At the DFT-r2SCAN level, orthorhombic Sr4AgCu3 [#25] ([100] axis strained uniaxially by -1%) shows a distance from copper to the furthest atom in its first coordination sphere of 2.685 Å and a mean transverse strain ε_trans of 0.367 %. At the DFT-r2SCAN level, In2Cu2Hf2Se5S [Pm] (+1.5% uniaxial strain along [100]) shows a distance from copper to the furthest atom in its first coordination sphere of 2.663 Å and a mean transverse strain ε_trans of -0.404 %.